DFT results

The band of the Si-O stretch of OH bonded to Hf and Si (one mode per cell) at the reacting site after the step O-HfCl3* + MeOH → O-HfCl2(OMe)* + HCl (earlier: HfCl4 binds at O-H and loses Cl as HCl) on low-cristobalite SiO₂(101) (single-silanol coverage: 4.9 nm⁻²) (1.6 nm² cell) was studied in DFT (PBEsol) (remark: such values missed their lab check in r2SCAN+rVV10; the product may have lower forms), where its harmonic frequency equals 816 cm^-1.
The Zr_Hf-Hᵢ complex in polar orthorhombic hafnium dioxide in Pca2₁, No. 29 (charge +1, C1 symmetry, local vibrational mode: the highest of 3, mainly a stretch of O-H) was studied in HSE06 at r2SCAN's lattice, where its harmonic vibrational frequency equals 3642 cm^-1.